Simulation summary

RhMnNi2Se8 (space group C2/m), at 1 GPa by vdW-DF2 (remark: not the ground state) → total magnetic moment per atom 0.21 μB/atom
ZnCuAl4O8 (space group F-43m), at 2 GPa by PBEsol → total magnetic moment per atom 0.07 μB/atom
SiMnSe4 (space group C2/m), -1% biaxial strain in the (100) plane by HSE06 → total magnetic moment per atom 0.50 μB/atom
EuAgTeF (space group P4/nmm), +3% uniaxial strain along [110] by r²SCAN → total magnetic moment per atom 1.75 μB/atom
Sc3CoAu2 (space group P4/mmm) by TPSS → total magnetic moment per atom 0.09 μB/atom
Zr2VAl3 (space group R-3m), spins alternating (10-11) planes by HSE06 → total magnetic moment per atom 0.00 μB/atom
Fe2AlSe2 (space group I4/mmm) by HSE06 → total magnetic moment per atom 1.23 μB/atom
Sc8Ru2ZnCd (space group I4/mmm) by PBEsol (remark: doubtful) → total magnetic moment per atom 0.10 μB/atom
L10 platinum manganese by LDA → total magnetic moment per atom 0.00 μB/atom
Co2FePtNi2 (space group P4mm) by PBEsol+SOC → total magnetic moment per atom 1.29 μB/atom
CrCoPd6 (space group P4/mmm) by HSE03 (remark: not the ground state) → total magnetic moment per atom 0.95 μB/atom
Nb2WReS8 (space group Pmm2), on the lattice of Nb2WReSe8 by HSE06 → total magnetic moment per atom 0.14 μB/atom